Simulation summary

Formula, Symmetry, System, Theory, Remark, Result
wurtzite GaN, P63mc, "F on N's site next to Li on Ga's site, in its lowest form at each charge", HSE06 hybrid DFT, not checked against measurements, "change in defect formation energy at -1.5% volumetric strain under hydrostatic deformation, charge state 0 72 meV; change in defect formation energy at +1.5% volumetric strain under hydrostatic deformation, charge state 0 -81 meV; change in defect formation energy at -2% biaxial strain in the (001) plane for charge state 0 125 meV; change in defect formation energy at +2% biaxial strain in the (001) plane for charge state 0 -223 meV; formation energy at -1% strain under [100] uniaxial stress relative to the unstrained crystal, charge state 0, energetically most favourable orientation 25 meV; formation energy at +1% strain under [100] uniaxial stress relative to the unstrained crystal, charge state 0, energetically most favourable orientation -36 meV"
4H-SiC, P63mc, "Cl on C's site next to interstitial O, in its lowest form at each charge", HSE06 hybrid DFT, not checked against measurements, "change in defect formation energy at -1.5% volumetric strain under hydrostatic deformation, charge state +3, Fermi level at the VBM 444 meV; change in defect formation energy at +1.5% volumetric strain under hydrostatic deformation, charge state +3, Fermi level at the VBM -433 meV; strain-induced shift in formation energy under -2% in-plane biaxial strain on (001), q = +3, EF = E_VBM 1510 meV; strain-induced shift in formation energy under +2% in-plane biaxial strain on (001), q = +3, EF = E_VBM -946 meV; change in defect formation energy at -1% strain under uniaxial stress along [100] for charge state +3, most favorable orientation, Fermi level at the VBM 341 meV; change in defect formation energy at +1% strain under uniaxial stress along [100] for charge state +3, most favorable orientation, Fermi level at the VBM -196 meV"
aluminium nitride (AlN), -, "aluminum on the nitrogen site, in its lowest form at each charge", HSE06 hybrid DFT, not checked against measurements, "change in defect formation energy at -1.5% volumetric strain under hydrostatic deformation, charge state 0 401 meV; change in defect formation energy at +1.5% volumetric strain under hydrostatic deformation, charge state 0 -396 meV; change in defect formation energy at -2% biaxial strain in the (001) plane for charge state 0 542 meV; formation energy at -1% strain under [100] uniaxial stress relative to the unstrained crystal, charge state 0, energetically most favourable orientation 99 meV; formation energy at +1% strain under [100] uniaxial stress relative to the unstrained crystal, charge state 0, energetically most favourable orientation -114 meV"